According to HSE06, technetium trioxide fluoride in P$\bar{4}$2$_1$m has a calculated band gap E$_g$ of 3.6 eV.

At the HSE06 level, AcNaO$_6$Ti$_2$ in Amm2 shows a calculated band gap E$_g$ of 3.6 eV.